First-principles data

amorphous SiO2 with 4.1 OH per nm², band of the bend of OH bonded to Si (mixed with the motion of the slab's own bonds; one mode per cell) at the reacting site after the step O-H* + (O)2HfCl2* → (O)3HfCl* + HCl (earlier: HfCl4 binds at O-H and loses Cl as HCl, then the grafted group loses Cl as HCl to another O-H), 1.5 nm² cell by r2SCAN+rVV10 (remark: one small patch, and a learned potential made the glass; the product may have lower forms; less sure, as it couples to atoms that were held) → share of the named motion in the band 68 %
HfO2 (amorphous, surface OH: 6.7 nm⁻²), band of the rock of CH3 bonded to Si (mixed with the antisymmetric Si-C stretch of CH3 bonded to Si; bend of OH bonded to two Hf; the 2nd highest in wavenumber of 3 such; 2 modes per cell) at the reacting site after the step O-H* + SiMe3(NMe2) → O-SiMe3* + HNMe2, supercell cross-section 1.2 nm² by r2SCAN+rVV10 (remark: one small patch, and a learned potential made the glass; the product may have lower forms) → share of the named motion in the band 55 %
adsorbate-free α-Al2O3(0001), band of the antisymmetric Al-O stretch of O bonded to three Al and Mo (mixed with the Al-F stretch of F bonded to Al and Mo; the lower in wavenumber of 2 such; one mode per cell) at the reacting site after the step MoF6 → MoF5* + F*, supercell cross-section 1.4 nm² by r2SCAN+rVV10 (remark: the product may have lower forms; less sure, as it couples to atoms that were held) → share of the named motion in the band 66 %
InGaZnO4 (amorphous, surface OH: 6.9 nm⁻²), band of the rock of CH3 bonded to C (the 2nd highest in wavenumber of 3 such; one mode per cell) at the reacting site after the step O-AlMe(OiPr)* + H2O → O-Al(OH)(OiPr)* + CH4 (earlier: AlMe2(OiPr) monomer binds at O-H and loses Me as CH4), supercell cross-section 1.2 nm² by r2SCAN+rVV10 (remark: one small patch, and a learned potential made the glass; the product may have lower forms) → share of the named motion in the band 77 %
β-Si3N4(0001) functionalized with NH2 at 6.0/nm² and NH at 6.0/nm², band of the wag of NH2 bonded to Hf and Si (mixed with the rock of NH2 bonded to Si; twist of NH2 bonded to Hf and Si; the higher in wavenumber of 2 such; one mode per cell) at the reacting site after the step N-HfCl(NH2)2* + NH3 → N-Hf(NH2)3* + HCl (earlier: HfCl4 binds at N-H and loses Cl as HCl, then NH3 replaces the grafted group's Cl with NH2, releasing HCl (twice)), supercell cross-section 1.5 nm² by r2SCAN+rVV10 (remark: the product may have lower forms) → share of the named motion in the band 44 %
otherwise H-passivated Si(001)-(2×1) surface, band of the antisymmetric deformation of GeH3 bonded to Si (mixed with the antisymmetric deformation of GeH3 bonded to Sn; 2 modes per cell) at the reacting site after the step Ge2H6(g) → GeH3* + GeH3* (at the two atoms of one dimer (bare Si and bare Sn)), supercell cross-section 2.4 nm² by r2SCAN+rVV10 (remark: the product may have lower forms) → share of the named motion in the band 70 %
bare (111)-oriented Al, band of the skeletal bend at C bonded to three C and Ru (mixed with the rock of CH3 bonded to C; the higher in wavenumber of 2 such; one mode per cell) at the reacting site after the step Ru(dmbd)(CO)3 → Ru(dmbd)(CO)2* + CO* (dmbd = 2,3-dimethylbutadiene), supercell cross-section 1.1 nm² by r2SCAN+rVV10 (remark: the product may have lower forms) → share of the named motion in the band 57 %
bare GaAs(110) surface with no adsorbates, band of the antisymmetric deformation of CH3 bonded to Si (mixed with the antisymmetric deformation of CH3 bonded to N; umbrella of CH3 bonded to N; 7 modes per cell) at the reacting site after the step SiMe3(NMe2) → SiMe3* + NMe2*, supercell cross-section 1.4 nm² by r2SCAN+rVV10 (remark: the product may have lower forms) → share of the named motion in the band 78 %
bare (110)-oriented Mo, band of the skeletal bend at N bonded to two C and two Mo (mixed with the Mo-N stretch of N bonded to two C and two Mo; the lower in wavenumber of 2 such; one mode per cell) at the reacting site after the step NMe2* → MeN=CH2* + H* (earlier: NMe2 is adsorbed alone), supercell cross-section 1.1 nm² by r2SCAN+rVV10 (remark: the product may have lower forms) → share of the named motion in the band 31 %
bare (110)-oriented W, band of the skeletal bend at C bonded to two C, N and two W (mixed with the symmetric W-C stretch of C bonded to two C, N and two W; the 3rd highest in wavenumber of 3 such; one mode per cell) at the reacting site after the step aniline → NHPh* + H* (aniline dissociates at a bond to H), supercell cross-section 1.1 nm² by r2SCAN+rVV10 (remark: the product may have lower forms) → share of the named motion in the band 22 %
bare (111)-oriented Cu, band of the bend of CH bonded to two C and Cu (mixed with the bend of CH bonded to two C; the 2nd highest in wavenumber of 8 such; one mode per cell) at the reacting site after the step RuCp2 → Ru(C5H5)* + C5H5*, supercell cross-section 0.9 nm² by r2SCAN+rVV10 (remark: the product may have lower forms) → share of the named motion in the band 77 %
ZrO2(-111) (monoclinic, hydroxylated, 4.5 bridging OH/nm²), band of the Hf-Cl stretch of Cl bonded to Hf (one mode per cell) at the reacting site after the step O-HfCl3* + H2O → O-HfCl2(OH)* + HCl (earlier: HfCl4 binds at O-H and loses Cl as HCl), supercell cross-section 1.3 nm² by r2SCAN+rVV10 (remark: the product may have lower forms; less sure, as it couples to atoms that were held) → share of the named motion in the band 61 %